Relaxed structures from a DFT study of Au on Ga's site at the As core of the perfect 60° dislocation in GaAs (F-43m)

They can include metastable forms and reference structures, such as a clean host or a free molecule. Learned potentials proposed many of the starting structures, and made any amorphous part.

The defect in the dipole's cell (As288AuGa287), relaxed in r2SCAN:
576
Lattice="18.9511 -19.7375 -0.8986 22.6495 19.7375 0.508 0 0 16.0337" pbc="T T T"
As 24.826 -0.433 -0.212
As 23.019 -3.709 0.026
Ga 18.339 -2.878 0.012
Ga 25.323 -2.869 0.028
Ga 23.184 -6.172 0.149
As 16.103 -3.751 0.092
Ga 11.612 -2.9 0.09
As 20.646 -16.863 0.205
Ga 23.023 -16.024 0.207
As 23.193 -13.558 0.236
As 25.61 -10.271 0.239
Ga 20.933 -9.454 0.222
As 20.879 -6.994 0.166
As 27.96 -6.911 0.217
Ga 16.277 -6.187 0.212
As 30.34 -3.43 0.197
Ga 16.128 -16.042 0.261
As 16.282 -13.589 0.318
Ga 25.556 -12.761 0.261
Ga 18.586 -12.747 0.26
As 18.631 -10.292 0.261
Ga 27.954 -9.428 0.285
Ga 30.303 -5.986 0.281
Ga 14.08 -9.499 0.377
As 14.03 -7.081 0.378
As 11.791 -10.295 0.5
Ga 32.879 -2.737 0.496
Ga 9.495 -6.33 0.59
As 7.179 -7.031 0.702
As 9.493 -3.924 0.686
As 40.43 -0.44 0.659
As 33.507 -0.317 0.735
Ga 35.918 0.444 0.69
As 36.465 2.866 0.832
Ga 5.171 -2.857 0.864
Ga 1.199 0.439 1.046
Ga 32.14 3.967 1.004
Ga 34.448 7.038 0.952
As 5.75 -0.438 1.051
Ga 8.187 0.378 1.082
As 8.836 2.778 1.135
As 29.904 3.109 1.142
As 32.134 6.355 1.053
Ga 27.567 7.078 1.236
As 27.531 9.5 1.249
Ga 29.824 10.292 1.151
Ga 11.38 3.547 1.309
As 11.305 6.074 1.292
Ga 13.659 6.946 1.342
As 13.662 9.463 1.288
Ga 22.974 10.279 1.349
Ga 25.331 13.585 1.332
Ga 25.446 3.744 1.416
As 18.408 6.156 1.418
As 25.318 6.19 1.353
Ga 20.711 6.982 1.409
As 20.671 9.445 1.378
Ga 16.007 10.281 1.356
As 23.028 12.737 1.375
As 16.067 12.768 1.358
Ga 18.427 13.559 1.397
As 25.503 16.04 1.41
As 16.252 2.836 1.481
As 23.213 2.861 1.514
Ga 18.548 3.687 1.508
As 18.624 16.023 1.455
Ga 20.998 16.862 1.461
As 14.51 -0.582 1.728
Ga 16.696 0.387 1.731
As 21.371 -0.439 1.778
As 28.274 -0.356 1.784
Ga 23.624 0.423 1.75
As 19.523 -3.719 2.035
Ga 21.797 -2.88 2.001
As 26.607 -3.653 2.076
Ga 14.951 -2.947 2.108
Ga 28.951 -2.768 2.13
Ga 30.27 0.904 2.069
Ga 19.54 -16.026 2.217
Ga 22.044 -12.736 2.241
As 22.098 -10.27 2.229
Ga 24.428 -9.453 2.233
As 17.425 -7.015 2.22
As 24.393 -6.977 2.17
Ga 19.702 -6.172 2.161
Ga 26.718 -6.132 2.198
As 12.695 -3.747 2.209
As 17.205 -16.889 2.252
As 19.716 -13.569 2.257
Ga 15.187 -12.738 2.336
As 29.116 -10.29 2.317
Ga 17.49 -9.46 2.266
As 31.479 -6.878 2.317
Ga 12.845 -6.183 2.335
As 15.209 -10.306 2.363
Ga 10.642 -9.506 2.517
Ga 33.857 -6.117 2.458
As 34.018 -3.634 2.507
As 10.614 -7.102 2.571
Ga 36.454 -2.862 2.567
Ga 6.084 -6.205 2.735
As 36.975 -0.433 2.682
Ga 39.358 0.417 2.672
As 6.181 -3.771 2.833
Ga 8.483 -3.078 2.761
Ga 32.573 0.73 2.782
Ga 35.466 3.787 2.855
As 35.544 6.209 2.934
As 2.292 -0.42 3.033
As 33.175 3.085 2.976
As 9.113 -0.72 3.066
Ga 4.677 0.433 3.06
As 5.211 2.864 3.103
Ga 7.657 3.623 3.141
Ga 31 7.12 3.079
As 30.97 9.523 3.133
Ga 28.763 3.906 3.163
As 7.765 6.117 3.172
As 28.722 6.314 3.223
As 12.687 2.717 3.338
Ga 10.135 6.929 3.27
As 24.117 9.457 3.344
Ga 12.491 10.33 3.272
Ga 26.399 10.306 3.27
As 26.435 12.743 3.315
As 26.6 2.916 3.427
Ga 15.003 3.643 3.444
As 14.883 6.131 3.369
As 21.885 6.161 3.417
Ga 17.209 6.97 3.408
Ga 24.163 7.007 3.361
As 17.182 9.448 3.369
Ga 19.511 10.265 3.383
As 19.574 12.73 3.397
Ga 21.903 13.563 3.39
Ga 24.436 16.887 3.431
Ga 13.219 0.258 3.545
As 19.768 2.857 3.537
Ga 22.039 3.704 3.503
As 22.101 16.02 3.453
Ga 27.045 0.501 3.736
As 17.925 -0.445 3.771
As 24.826 -0.43 3.798
Ga 20.176 0.411 3.751
As 23.02 -3.708 4.033
Ga 18.334 -2.881 4.016
Ga 25.324 -2.866 4.036
As 16.102 -3.777 4.115
As 20.652 -16.865 4.211
Ga 23.031 -16.03 4.211
As 23.195 -13.563 4.244
As 25.612 -10.277 4.248
Ga 20.932 -9.453 4.229
As 20.879 -6.993 4.172
As 27.959 -6.91 4.229
Ga 16.273 -6.208 4.23
Ga 23.184 -6.171 4.157
As 30.34 -3.431 4.205
Ga 16.126 -16.042 4.267
As 16.283 -13.591 4.322
Ga 25.559 -12.77 4.27
Ga 18.584 -12.743 4.265
As 18.629 -10.288 4.265
Ga 27.953 -9.427 4.3
As 13.995 -7.025 4.329
Ga 30.302 -5.987 4.29
Ga 11.675 -3.027 4.33
Ga 14.063 -9.456 4.356
As 11.181 -0.654 4.409
As 11.785 -10.28 4.499
Ga 32.877 -2.737 4.503
Ga 9.476 -6.357 4.608
As 7.167 -7.046 4.718
As 9.492 -3.973 4.725
As 40.44 -0.441 4.663
As 33.504 -0.317 4.742
Ga 35.913 0.444 4.694
As 36.464 2.865 4.838
Ga 5.186 -2.858 4.866
Ga 1.217 0.436 5.044
Ga 32.141 3.972 5.01
Ga 34.447 7.049 4.955
As 5.748 -0.446 5.064
Ga 8.184 0.342 5.062
As 29.906 3.112 5.149
As 32.135 6.361 5.059
As 8.844 2.753 5.15
Ga 27.564 7.075 5.245
Ga 29.818 10.283 5.161
Ga 11.386 3.459 5.301
As 11.321 6.011 5.282
As 13.66 9.45 5.296
As 27.527 9.496 5.258
Ga 25.338 13.587 5.338
Ga 25.446 3.744 5.425
As 18.406 6.151 5.426
As 25.316 6.189 5.362
Ga 13.658 6.927 5.351
Ga 20.711 6.981 5.417
As 20.672 9.443 5.386
Ga 16.005 10.273 5.364
Ga 22.976 10.28 5.356
As 23.033 12.737 5.382
As 16.066 12.762 5.366
Ga 18.426 13.557 5.404
As 25.516 16.039 5.414
As 16.258 2.832 5.498
As 23.212 2.861 5.523
Ga 18.558 3.684 5.517
As 18.625 16.021 5.463
Ga 21 16.861 5.467
As 14.459 -0.544 5.676
Ga 16.69 0.384 5.724
As 21.373 -0.441 5.793
As 28.279 -0.354 5.79
Ga 23.626 0.423 5.763
As 19.522 -3.72 6.039
Ga 21.798 -2.883 6.007
As 26.609 -3.65 6.083
Ga 14.948 -2.937 6.103
Ga 28.953 -2.766 6.138
Ga 30.273 0.907 6.077
Ga 19.538 -16.026 6.218
Ga 22.042 -12.734 6.244
As 22.098 -10.27 6.233
Ga 24.427 -9.453 6.238
As 17.426 -7.025 6.231
As 24.394 -6.977 6.175
Ga 19.702 -6.174 6.167
Ga 26.718 -6.128 6.206
As 17.204 -16.891 6.255
As 19.714 -13.569 6.259
Ga 15.184 -12.73 6.331
As 15.2 -10.294 6.343
As 29.12 -10.32 6.318
Ga 17.49 -9.469 6.275
As 31.477 -6.886 6.324
As 12.759 -3.871 6.333
Ga 12.878 -6.28 6.378
Ga 10.64 -9.52 6.531
Ga 33.854 -6.122 6.465
As 34.014 -3.637 6.513
As 10.615 -7.121 6.584
Ga 36.449 -2.864 6.571
Ga 6.078 -6.209 6.748
As 36.97 -0.434 6.685
Ga 39.35 0.416 6.669
As 6.172 -3.776 6.847
Ga 8.475 -3.089 6.78
Ga 32.576 0.732 6.79
Ga 35.466 3.79 6.86
As 35.543 6.212 6.936
As 2.292 -0.42 7.043
As 33.176 3.087 6.982
As 9.078 -0.725 7.124
Ga 4.68 0.43 7.066
As 5.213 2.859 7.112
Ga 30.998 7.114 7.088
As 30.967 9.515 7.142
Ga 7.664 3.609 7.154
Ga 28.762 3.903 7.171
As 7.767 6.104 7.181
As 28.72 6.31 7.231
Ga 10.147 6.883 7.267
Ga 12.489 10.319 7.279
Ga 26.396 10.303 7.279
As 26.43 12.739 7.326
As 12.675 2.702 7.367
As 26.6 2.914 7.435
As 14.88 6.12 7.381
As 21.882 6.158 7.426
Ga 17.208 6.963 7.418
Ga 24.16 7.005 7.37
As 17.18 9.442 7.377
As 24.114 9.454 7.353
Ga 19.509 10.261 7.39
As 19.574 12.728 7.404
Ga 21.903 13.561 7.396
Ga 24.442 16.886 7.434
As 19.766 2.855 7.549
Ga 14.998 3.632 7.463
Ga 22.039 3.701 7.513
As 22.104 16.019 7.459
Ga 13.177 0.243 7.559
Ga 27.051 0.5 7.743
As 17.898 -0.45 7.775
As 24.834 -0.431 7.804
Ga 20.16 0.408 7.756
As 23.024 -3.711 8.037
Ga 18.346 -2.885 8.026
Ga 25.327 -2.868 8.043
As 16.11 -3.764 8.116
As 20.643 -16.863 8.213
Ga 23.021 -16.021 8.211
As 23.19 -13.557 8.247
Ga 20.933 -9.457 8.234
As 20.881 -6.997 8.176
As 27.96 -6.914 8.231
Ga 16.278 -6.206 8.235
Ga 23.187 -6.174 8.162
As 30.34 -3.432 8.213
Ga 16.126 -16.041 8.27
As 16.279 -13.588 8.321
Ga 18.585 -12.752 8.271
Ga 25.555 -12.766 8.273
As 18.632 -10.3 8.27
As 25.61 -10.275 8.252
Ga 27.955 -9.433 8.297
Ga 30.302 -5.988 8.296
Ga 14.081 -9.509 8.371
As 14.028 -7.093 8.356
Ga 11.657 -3.059 8.364
As 11.789 -10.297 8.508
Ga 32.878 -2.737 8.511
As 11.158 -0.69 8.45
Ga 9.476 -6.379 8.621
As 7.163 -7.057 8.727
As 9.476 -3.995 8.744
As 40.418 -0.441 8.663
As 33.507 -0.317 8.75
Ga 35.918 0.444 8.702
As 36.463 2.867 8.844
Ga 5.174 -2.862 8.877
Ga 1.182 0.441 9.034
Ga 32.141 3.966 9.018
Ga 34.447 7.036 8.964
As 5.722 -0.448 9.09
Ga 8.164 0.326 9.121
As 32.134 6.353 9.067
As 8.83 2.739 9.18
As 29.906 3.105 9.156
Ga 29.815 10.272 9.169
Ga 11.37 3.433 9.336
As 11.319 5.993 9.3
Ga 27.562 7.07 9.253
As 13.657 9.442 9.304
As 27.523 9.49 9.267
Ga 25.331 13.582 9.346
Ga 25.445 3.741 9.433
As 18.402 6.145 9.438
As 25.314 6.186 9.37
Ga 13.655 6.918 9.364
Ga 20.708 6.977 9.426
As 20.667 9.439 9.395
Ga 16.002 10.268 9.372
Ga 22.971 10.276 9.364
As 23.027 12.733 9.391
As 16.063 12.758 9.373
Ga 18.423 13.554 9.41
As 25.506 16.034 9.424
As 16.25 2.823 9.515
As 23.212 2.859 9.532
Ga 18.554 3.677 9.531
As 18.618 16.018 9.468
Ga 20.99 16.859 9.468
As 14.418 -0.55 9.69
Ga 16.67 0.371 9.74
As 21.381 -0.444 9.787
As 28.277 -0.357 9.8
Ga 23.631 0.422 9.764
As 19.537 -3.725 10.044
Ga 21.808 -2.886 10.013
As 26.608 -3.654 10.091
Ga 14.96 -2.945 10.112
Ga 28.952 -2.769 10.146
Ga 30.273 0.901 10.085
Ga 19.538 -16.028 10.228
As 22.096 -10.271 10.243
Ga 24.426 -9.453 10.245
As 17.439 -7.038 10.227
As 24.393 -6.978 10.183
Ga 19.711 -6.179 10.173
Ga 26.718 -6.134 10.211
As 17.202 -16.886 10.263
As 19.713 -13.571 10.271
Ga 15.19 -12.75 10.344
Ga 22.042 -12.736 10.254
As 29.117 -10.306 10.319
Ga 17.496 -9.48 10.278
As 31.478 -6.882 10.331
As 12.789 -3.936 10.312
As 15.213 -10.321 10.362
Ga 12.89 -6.34 10.38
Ga 10.641 -9.543 10.539
Ga 33.855 -6.12 10.473
As 34.017 -3.635 10.521
As 10.615 -7.147 10.593
Ga 36.453 -2.862 10.581
As 36.974 -0.432 10.696
Ga 39.356 0.419 10.683
Ga 6.072 -6.222 10.755
Ga 8.464 -3.12 10.8
Ga 32.577 0.73 10.798
As 6.158 -3.788 10.857
Ga 35.466 3.785 10.87
As 35.543 6.206 10.948
As 2.23 -0.419 11.035
Ga 4.582 0.451 11.037
As 33.175 3.084 10.992
As 5.19 2.866 11.111
Ga 30.996 7.103 11.095
As 30.964 9.503 11.149
As 9.016 -0.75 11.22
Ga 7.64 3.624 11.164
Ga 28.762 3.896 11.179
As 7.758 6.116 11.184
As 28.718 6.303 11.238
Ga 10.135 6.905 11.266
Ga 12.489 10.324 11.285
Ga 26.392 10.297 11.287
As 26.422 12.734 11.334
As 12.665 2.692 11.418
As 26.598 2.91 11.443
As 14.874 6.115 11.394
As 21.881 6.157 11.435
Ga 17.203 6.959 11.43
Ga 24.159 7.002 11.378
As 17.176 9.439 11.386
As 24.111 9.451 11.361
Ga 19.505 10.258 11.399
As 19.567 12.724 11.412
Ga 21.894 13.558 11.402
Ga 24.413 16.882 11.432
Ga 14.999 3.626 11.489
Ga 22.038 3.701 11.522
As 22.084 16.016 11.463
As 19.766 2.854 11.561
Ga 13.316 0.28 11.693
Ga 20.18 0.409 11.748
As 17.93 -0.453 11.764
As 24.827 -0.434 11.813
Ga 27.046 0.496 11.752
Ga 18.361 -2.887 12.026
As 16.141 -3.794 12.098
As 23.022 -3.711 12.05
Ga 25.325 -2.87 12.052
As 20.643 -16.864 12.227
Ga 23.019 -16.025 12.224
Ga 20.933 -9.457 12.246
As 20.881 -6.997 12.189
As 27.96 -6.913 12.24
Ga 16.294 -6.228 12.231
Ga 23.186 -6.174 12.173
As 30.34 -3.431 12.221
Ga 16.128 -16.043 12.285
As 16.281 -13.591 12.34
As 23.191 -13.559 12.259
Ga 25.554 -12.761 12.282
Ga 18.585 -12.749 12.284
As 18.63 -10.295 12.285
As 25.609 -10.271 12.261
Ga 27.954 -9.43 12.305
Ga 30.302 -5.987 12.304
Ga 14.085 -9.524 12.382
As 14.042 -7.111 12.366
Ga 11.697 -3.278 12.363
As 11.25 -0.894 12.394
As 11.79 -10.301 12.522
Ga 32.879 -2.737 12.52
Ga 9.464 -6.423 12.629
As 7.148 -7.079 12.734
As 40.426 -0.439 12.681
Ga 35.918 0.443 12.713
As 9.455 -4.044 12.755
As 33.507 -0.317 12.76
Ga 5.135 -2.864 12.867
As 36.464 2.865 12.855
As 5.596 -0.429 13.043
Ga 32.14 3.965 13.028
Ga 34.447 7.033 12.976
Ga 1.196 0.44 13.066
Ga 7.953 0.369 13.093
As 32.133 6.352 13.078
As 8.791 2.739 13.172
As 29.905 3.105 13.167
Ga 29.808 10.254 13.176
As 11.302 6.031 13.292
Ga 27.559 7.062 13.26
As 13.657 9.452 13.31
As 27.515 9.48 13.275
Ga 11.359 3.492 13.373
Ga 25.443 3.737 13.441
As 18.404 6.15 13.447
As 25.31 6.181 13.378
Ga 13.651 6.93 13.374
Ga 20.708 6.978 13.434
As 20.667 9.44 13.403
Ga 16.003 10.274 13.381
Ga 22.97 10.275 13.372
As 23.02 12.732 13.397
As 16.064 12.763 13.382
Ga 18.424 13.557 13.42
Ga 25.322 13.58 13.351
As 25.476 16.034 13.423
As 16.247 2.825 13.533
As 23.21 2.856 13.54
Ga 18.545 3.681 13.54
As 18.621 16.021 13.479
Ga 20.995 16.862 13.483
As 14.507 -0.561 13.716
Ga 16.707 0.369 13.721
As 21.37 -0.443 13.801
As 28.276 -0.357 13.809
Ga 23.623 0.419 13.775
Ga 21.8 -2.884 14.025
As 19.526 -3.72 14.062
As 26.607 -3.654 14.101
Ga 14.992 -2.937 14.064
Ga 30.272 0.901 14.096
Ga 19.539 -16.027 14.242
As 17.431 -7.026 14.249
As 24.393 -6.976 14.194
Ga 19.706 -6.174 14.185
Ga 26.718 -6.132 14.221
Ga 28.952 -2.769 14.155
As 17.203 -16.888 14.277
As 19.714 -13.569 14.282
Ga 22.043 -12.736 14.265
As 22.098 -10.271 14.254
As 29.117 -10.299 14.331
Ga 17.492 -9.469 14.295
Ga 24.427 -9.452 14.256
As 31.478 -6.879 14.34
As 12.85 -3.978 14.333
Ga 15.188 -12.74 14.361
As 15.208 -10.309 14.386
Ga 12.907 -6.373 14.399
Ga 33.856 -6.118 14.482
As 34.017 -3.634 14.531
Ga 10.64 -9.54 14.553
As 10.622 -7.143 14.604
Ga 36.453 -2.862 14.591
As 36.973 -0.433 14.707
Ga 39.355 0.417 14.697
Ga 6.043 -6.253 14.759
As 6.073 -3.827 14.848
Ga 8.355 -3.175 14.774
Ga 32.576 0.729 14.808
As 11.161 -0.616 14.948
Ga 35.467 3.786 14.881
As 8.755 -0.779 15.047
As 33.175 3.084 15.002
As 35.544 6.207 14.96
As 2.267 -0.418 15.068
Ga 4.639 0.445 15.101
As 5.195 2.869 15.129
Ga 30.996 7.106 15.106
Ga 7.638 3.632 15.164
Ga 28.761 3.899 15.189
As 7.759 6.123 15.195
As 28.718 6.306 15.248
As 30.964 9.507 15.16
Ga 10.136 6.915 15.28
Ga 12.49 10.328 15.294
Ga 26.383 10.285 15.296
As 26.4 12.716 15.341
As 12.621 2.791 15.405
As 14.887 6.145 15.397
As 21.88 6.155 15.443
Ga 17.209 6.98 15.436
Ga 24.157 6.997 15.387
As 24.104 9.444 15.37
As 17.185 9.456 15.394
Ga 19.512 10.268 15.408
As 19.574 12.733 15.422
Ga 21.902 13.564 15.414
As 26.598 2.912 15.452
Ga 14.955 3.648 15.483
Ga 22.036 3.699 15.529
As 22.096 16.021 15.478
Ga 24.429 16.887 15.456
As 19.766 2.855 15.566
As 17.909 -0.446 15.791
Ga 20.162 0.408 15.767
Au 13.492 0.488 15.77
Ga 27.044 0.497 15.761
